With DFT-r2SCAN, we obtain for a complex of Cu in an interstitial position and C substituting for Si in α-quartz silicon dioxide (remark: the host may rearrange around C_Si–Cu_i(-1); C_Si–Cu_i can rearrange into a lower defect) an acceptor level (0/−) above E$_v$ of 4.43 eV.

With DFT-HSE06, we obtain for a vacant O site in stibioclaudetite (SbAsO$_3$) (site 4e at 0.14 0.21 0.57) (remark: further charges may be stable) a transition level (2+/0) above E$_v$ of 1.69 eV, a transition level (2+/0) below E$_c$ of 2.81 eV, a transition level (0/2−) above E$_v$ of 3.76 eV and a transition level (0/2−) below E$_c$ of 0.74 eV.

Calculations on Cl substituting for O in delafossite copper indium oxide with r2SCAN with HSE06 band edges yield a donor level (+/0) above E$_v$ of 1.59 eV and a donor level (+/0) below E$_c$ of 0.10 eV.

Calculations on Nb vacancy in Ba2LaNbO6 in C2/m with r2SCAN with HSE06 band edges yield a transition level (3−/5−) above E$_v$ of 2.35 eV and a transition level (3−/5−) below E$_c$ of 2.23 eV.

Calculations on O substituting for Sb in SrLaSbTe in R3m, no. 160 with DFT-HSE06 yield a donor level (+/0) above E$_v$ of 0.90 eV and a donor level (+/0) below E$_c$ of 0.01 eV.

Calculations on Al substituting for Zn in KZn4P3 in R-3m (6c site (0, 0, 0.41)) with r2SCAN with HSE06 band edges (remark: further charges may be stable) yield a donor level (+/0) above E$_v$ of 1.19 eV and a donor level (+/0) below E$_c$ of 0.01 eV.

With DD-RSH-CAM, we obtain for F substituting for S in 2H beta-copper thiocyanate (remark: further charges may be stable) an acceptor level (0/−) above E$_v$ of 2.89 eV and an acceptor level (0/−) below E$_c$ of 1.61 eV.

Calculations on F on Se's site in MgCdSe2 in P-4m2 with r2SCAN+rVV10 with HSE06 band edges (remark: further charges may be stable) yield a transition level (+/−) above E$_v$ of 1.91 eV and a transition level (+/−) below E$_c$ of 0.58 eV.

With r2SCAN+rVV10 with HSE06 band edges, we obtain for a F-on-O antisite defect in tungsten oxide tetrafluoride in I4, no. 79 (remark: further charges may be stable; Its formation energy is below zero at every Fermi level, so either the crystal takes up this defect in bulk, or a competing phase that would limit it isn't listed) a donor level (+/0) above E$_v$ of 3.46 eV and a donor level (+/0) below E$_c$ of 2.82 eV.

Calculations on Li substituting for Mg in MgZn$_2$Te$_3$ in Cc, no. 9 with r2SCAN+rVV10 with HSE06 band edges yield an acceptor level (0/−) above E$_v$ of 0.08 eV and an acceptor level (0/−) below E$_c$ of 2.51 eV.

With DFT-HSE06, we obtain for a vacant Se site in Cu$_2$Al$_2$Se$_3$S in C2, no. 5 (site 2a at 0 0.73 0) a transition level (2+/0) above E$_v$ of 0.61 eV, a transition level (2+/0) below E$_c$ of 1.85 eV, an acceptor level (0/−) above E$_v$ of 1.61 eV, an acceptor level (0/−) below E$_c$ of 0.85 eV, a double acceptor level (−/2−) above E$_v$ of 2.10 eV and a double acceptor level (−/2−) below E$_c$ of 0.36 eV.

With r2SCAN with HSE06 band edges, we obtain for Zr substituting for La in La$_4$SiO$_8$ in Pnma, no. 62 (site 4c at 0.01 0.25 0.01) a donor level (+/0) above E$_v$ of 4.68 eV, a donor level (+/0) below E$_c$ of 1.02 eV, an acceptor level (0/−) above E$_v$ of 4.86 eV, an acceptor level (0/−) below E$_c$ of 0.84 eV, a double acceptor level (−/2−) above E$_v$ of 5.22 eV and a double acceptor level (−/2−) below E$_c$ of 0.48 eV.

With DFT-HSE06, we obtain for S on N's site next to a vacancy of N in BN in F-43m (remark: S_N–v_N(0) can rearrange into a lower defect; S_N–v_N(-2) can rearrange into a lower defect; S_N–v_N(-2) has rearranged away from the named sites; S_N–v_N can rearrange into a lower defect) a transition level (0/2−) above E$_v$ of 5.06 eV and a transition level (0/2−) below E$_c$ of 0.73 eV.

With DD-RSH-CAM, we obtain for Zr substituting for Sm in RbSmO$_2$ in R$\bar{3}$m, no. 166 (remark: further charges may be stable; 4f levels left out) a donor level (+/0) above E$_v$ of 6.26 eV and a donor level (+/0) below E$_c$ of 0.26 eV.

Calculations on H in an interstitial position in beta-gallium(II) sulfide with DFT-HSE06 yield a transition level (+/−) above E$_v$ of 1.32 eV and a transition level (+/−) below E$_c$ of 1.01 eV.

Calculations on P substituting for N in calcium azide in Fddd, no. 70 (site 16g at 0.12 0.12 0.5) with r2SCAN with HSE06 band edges yield a donor level (+/0) above E$_v$ of 0.85 eV, a donor level (+/0) below E$_c$ of 3.92 eV, an acceptor level (0/−) above E$_v$ of 2.98 eV, an acceptor level (0/−) below E$_c$ of 1.79 eV, a double acceptor level (−/2−) above E$_v$ of 3.60 eV and a double acceptor level (−/2−) below E$_c$ of 1.16 eV.